{"formula": "the aqueous cleavage of the Si-N bond of Si(OH)3-NH2 (a cluster model of silicon nitride) by HCl", "case": "3 further explicit waters, etchant at 1 mol/L, its parts already together, associative path", "xc": "ωB97M-V/C-PCM//B3LYP-D4", "remark": "this method missed its lab check; ωB97M-V's Si-N barriers are far below those from measured etch rates", "maximum Gibbs energy rise from the reactants or any minimum to a later transition state at 25 °C [kJ/mol]": 48.8, "log10 of the Eyring rate constant per bond (s⁻¹) at 25 °C and 1 M preassociated etchant": 4.2}
{"formula": "the aqueous cleavage of the Ge-Ge bond of Ge(OH)2-Ge on an edge of a ten-atom cage cut from germanium and capped with H, as on a (100) face (a cluster model of germanium) by HF", "case": "3 further explicit waters, etchant at 1 mol/L, associative path", "xc": "ωB97M-V/C-PCM//B3LYP-D4", "remark": "this method missed its lab check; ωB97M-V's barriers for Ge and SiGe are far above those from measured etch rates", "maximum Gibbs energy rise from the reactants or any minimum to a later transition state at 25 °C [kJ/mol]": 127.9, "log₁₀(k_TST/s⁻¹) per bond (25 °C, [etchant] = 1 M)": -9.6}
{"formula": "aqueous oxidation of the Si-B bond of SiH2(OH)-BH3⁻ (a cluster model of boron-doped silicon) by HO2⁻", "case": "3 additional explicit water molecules, 1 M etchant, stepwise oxidation, alternative to the lowest pathway found", "xc": "LC-ωPBE-D3(BJ)/SMD//B3LYP-D4", "remark": "this method missed its lab check; continuum solvation is poor at so high a charge", "maximum Gibbs energy rise from the reactants or any minimum to a later transition state at 25 °C [kJ/mol]": 116.9}
{"formula": "OH⁻-induced splitting of Ga(OH)2(H2O)-AsH2 (GaAs model cluster) at its Ga–As bond under aqueous conditions", "case": "no further explicit waters, etchant at 1 mol/L, hydrolysis", "xc": "r2SCAN-D4/SMD//B3LYP-D4", "remark": "this method missed its lab check; the metal has fewer neighbors than in many solids, so may react far more easily than its film; the metal may hold too few waters; with so few waters the separated reactants lie too high, so the etchant seems too reactive; ωB97M-V's barriers on metals are below measured ones", "maximum Gibbs energy rise from the reactants or any minimum to a later transition state at 25 °C [kJ/mol]": 89.1, "log₁₀(k_TST/s⁻¹) per bond (25 °C, [etchant] = 1 M)": -2.8}
{"formula": "the aqueous cleavage of the Al-N bond of Al(OH)2(H2O)-NHAl(OH)2(H2O) (a cluster model of AlN) by H2PO4⁻", "case": "3 further explicit waters, etchant at 1 mol/L, an alternative to the lowest path found, a path on which the metal first binds the new group", "xc": "ωB97M-V/C-PCM//B3LYP-D4", "remark": "this method missed its lab check; the metal has fewer neighbors than in many solids, so may react far more easily than its film; the metal may hold too few waters; ωB97M-V's barriers on metals are below measured ones; forms with a further bridge, which can be much lower, were left out", "maximum Gibbs energy rise from the reactants or any minimum to a later transition state at 25 °C [kJ/mol]": 33.1}
{"formula": "Si(OSiH3)2(NH2)-NHSiH3 + F⁻ reaction in water (Si–N cleavage, silicon oxynitride cluster model)", "case": "associative attack at 1 molar etchant, with 3 more water molecules included explicitly", "xc": "r2SCAN-D4/SMD//B3LYP-D4", "remark": "this method missed its lab check; ωB97M-V's Si-N barriers are far below those from measured etch rates", "maximum Gibbs energy rise from the reactants or any minimum to a later transition state at 25 °C [kJ/mol]": 73.0, "log₁₀(k_TST/s⁻¹) per bond (25 °C, [etchant] = 1 M)": 0.0}
{"formula": "the aqueous cleavage of the Ge-Ge bond of Ge(GeH3)(SiH3)(OH)-GeH3 (a cluster model of SiGe) by water", "case": "3 further explicit waters, in pure water, an alternative to the lowest path found, direct path with no adduct", "xc": "r2SCAN-D4/SMD//B3LYP-D4", "remark": "this method missed its lab check; rough, as a constrained structure stands in for a saddle; ωB97M-V's barriers for Ge and SiGe are far above those from measured etch rates", "maximum Gibbs energy rise from the reactants or any minimum to a later transition state at 25 °C [kJ/mol]": 144.7}
{"formula": "the aqueous cleavage of the Zn-O bond of Zn(OH)(H2O)2-OZn(OH)(H2O)2 (a cluster model of an oxide of In, Ga, Zn or Sn, such as IGZO or ITO) by NH2OH (by its O)", "case": "3 further explicit waters, etchant at 1 mol/L, a path on which the metal first binds the new group", "xc": "ωB97M-V/SMD//B3LYP-D4", "remark": "this method missed its lab check; the metal has fewer neighbors than in many solids, so may react far more easily than its film; the metal may hold too few waters; ωB97M-V's barriers on metals are below measured ones; forms with a further bridge, which can be much lower, were left out", "Gibbs free energy of activation ΔG‡ at 25 °C for the greatest climb from the reactants or any previously reached minimum (whether or not on the path) [kJ/mol]": 41.5, "log₁₀(k_TST/s⁻¹) per bond (25 °C, [etchant] = 1 M)": 5.5}
{"formula": "joint attack of HF and H3O⁺ in water that cleaves the Ge–O bond of Ge(OH)2F-OSiH3 (a molecular model of SiGe oxide)", "case": "1 M pre-complexed etchant, +3 explicit H2O, associative route, alternative to the lowest route found", "xc": "ωB97M-V/C-PCM//B3LYP-D4", "remark": "this method missed its lab check", "maximum Gibbs energy rise from the reactants or any minimum to a later transition state at 25 °C [kJ/mol]": 44.5}
{"formula": "acid hydrolysis of the Si–N bond in the silicon nitride cluster model Si(NH2)2F-NH2 by H3O⁺ in aqueous solution", "case": "associative attack at 1 molar etchant, with 3 more water molecules included explicitly", "xc": "ωB97M-V/C-PCM//B3LYP-D4", "remark": "this method missed its lab check; ωB97M-V's Si-N barriers are far below those from measured etch rates", "Gibbs free energy of activation ΔG‡ at 25 °C for the greatest climb from the reactants or any previously reached minimum (whether or not on the path) [kJ/mol]": 50.9, "log₁₀(k_TST/s⁻¹) per bond (25 °C, [etchant] = 1 M)": 3.9}
{"formula": "Si-Si scission by H2O(l) (Si model cluster: SiH2(OH)-SiH2SiH3)", "case": "pure water, 3 explicit water molecules added, associative alternative to the lowest pathway identified", "xc": "DLPNO-CCSD(T)/CBS//B3LYP-D4 plus ωB97M-V/SMD solvation", "remark": "this method missed its lab check", "maximum Gibbs energy rise from the reactants or any minimum to a later transition state at 25 °C [kJ/mol]": 113.4}
{"formula": "Si(NH2)2F-NHSiH3 + H2SO4 reaction in water (Si–N bond breaking, silicon nitride cluster model)", "case": "extra explicit H2O: 3, etchant: 1 mol/L, preassociated, mechanism: associative", "xc": "r2SCAN-D4/SMD//B3LYP-D4", "remark": "this method missed its lab check; probably overstates the barrier, as another protonated group would leave first; ωB97M-V's Si-N barriers are far below those from measured etch rates", "maximum Gibbs energy rise from the reactants or any minimum to a later transition state at 25 °C [kJ/mol]": 33.9, "log10 of the Eyring rate constant per bond (s⁻¹) at 25 °C and 1 M preassociated etchant": 6.9}